{"compound": "GeH4/fluorinated w-ZnO(10-10) (11.9 F nm⁻²)", "system": "molecularly adsorbed at 0.75 per nm²", "method": "RPBE-D3//r2SCAN+rVV10", "remark": "not checked against measurements; the surface is metastable, as it has a lower form", "adsorption energy (negative if bound) [eV]": -0.29}
{"compound": "CO on bare alpha-Al2O3(0001)", "system": "molecularly adsorbed at 0.73 per nm²", "method": "ωB97M-V//r2SCAN+rVV10", "adsorption energy (negative if bound) [eV]": -0.63}
{"compound": "atomic O adsorbed on TiN(111), with a full layer of O in the places of the next N", "system": "coverage 1.08 per nm²", "method": "RPBE", "remark": "not checked against measurements; an idealized termination; a bond of the surface opens", "adsorption energy (negative if bound) [eV]": -5.44, "adsorption energy (against half a free O2 molecule) [eV]": -2.54}
{"compound": "SiH2 adsorbed on the clean NiSi(010) surface, indexed in the Pnma setting with b shortest", "system": "molecularly adsorbed at 0.89 per nm²", "method": "vdW-DF2", "remark": "not checked against measurements; the slab relaxes otherwise than in r2SCAN+rVV10; the thin slab distorts; the surface is metastable, as it has a lower form; at best metastable, as a reacted form is lower in r2SCAN+rVV10; a bond of the surface opens", "adsorption energy (negative if bound) [eV]": -2.70}
{"compound": "O2 adsorbed on Si-terminated ZrSi2(021) (axes c < a < b)", "method": "r2SCAN+rVV10//rev-vdW-DF2", "remark": "the same calculation in rev-vdW-DF2 missed its lab check; some starts fell apart, so it may be short-lived", "adsorption energy (negative if bound) [eV]": -2.85, "formation energy (against H2O(g) and H2(g)) [eV]": 2.12}
{"compound": "HF adsorbed on GaN(0001), with H on three in four of the top Ga atoms", "system": "molecularly adsorbed at 0.95 per nm²", "method": "rev-vdW-DF2//r2SCAN+rVV10", "remark": "not checked against measurements; the slab has an unscreened polarization field", "adsorption energy (negative if bound) [eV]": -0.69}
{"compound": "atomic F adsorbed on Ir(111) precovered with 16.5 Si per nm²", "system": "1.03 nm² cell", "method": "rev-vdW-DF2", "remark": "this method missed its lab check on clean surfaces; the layer has a lower arrangement that the search missed; the layer is metastable", "adsorption energy (negative if bound) [eV]": -5.59, "change in adsorption energy from the clean surface (positive if weaker) [eV]": -1.95}
{"compound": "CH2F2 adsorbed on the clean m-ZrO2(-111) surface", "system": "molecularly adsorbed at 0.75 per nm²", "method": "rev-vdW-DF2//r2SCAN+rVV10", "remark": "not checked against measurements", "adsorption energy (negative if bound) [eV]": -0.64}
{"compound": "HF adsorbed on the clean m-WO3(001) surface", "system": "molecularly adsorbed at 0.92 per nm²", "method": "rev-vdW-DF2//r2SCAN+rVV10", "remark": "not checked against measurements", "adsorption energy (negative if bound) [eV]": -0.69}
{"compound": "SiCl4 adsorbed on fluorinated rutile SnO2(110) with 4.7 terminal and 4.7 bridging F per nm²", "system": "molecularly adsorbed at 0.78 per nm²", "method": "RPBE-D3//r2SCAN+rVV10", "remark": "not checked against measurements; depends on the slab's thickness; at best metastable, as a reacted form is lower in r2SCAN+rVV10", "adsorption energy (negative if bound) [eV]": -0.35}
{"compound": "CH2 on the bare NiAl(110) surface", "system": "molecularly adsorbed at 1.08 per nm²", "method": "vdW-DF2", "remark": "the same calculation in r2SCAN+rVV10 missed its lab check", "adsorption energy (negative if bound) [eV]": -3.10}
{"compound": "atomic H adsorbed on Ru(0001), with a full layer of H in fcc hollows", "system": "coverage of 0.99 nm⁻²", "method": "rev-vdW-DF2", "remark": "not checked against measurements", "adsorption energy (negative if bound) [eV]": -2.15, "adsorption energy (against half a free H2 molecule) [eV]": 0.28}